formula	symmetry	case	method	result
CdAs2O6	P-31m	-	the study of doping limits (r2SCAN, against HSE06's band edges)	E_C − E_F at the n-type doping limit -0.32 eV; p-type doping limit above the VBM 1.33 eV
orthorhombic Ca2Cu3O5(041) surface	Cmmm	-	r2SCAN+rVV10	surface formation energy 1.25 J m⁻²
orthorhombic Ba3Sr4O7	Immm	point defect V_O^0	r2SCAN	change in total supercell magnetisation on introducing a vacancy 1 Bohr magnetons
monoclinic Rb16K7CuRh8Cl48	Cm	-	HSEsol	net spin moment 0.00 μB/atom
monoclinic ordered AgAlSe1.5S0.5	C2	-	HSE06	calculated minimum direct energy gap 2.58 eV
Be2GeSiN4	I-4	-	r2SCAN	volume per atom 8.8 Å3/atom
tetragonal Zn2GeS4	I-42m	-	PBEsol's harmonic phonons	zero-point correction to E_g excluding lattice expansion -136 meV; vibrational correction to E_g at 300 K and fixed lattice constants -276 meV
Rb7O3F	Cmcm	-	r2SCAN	net spin moment 0.00 μB/atom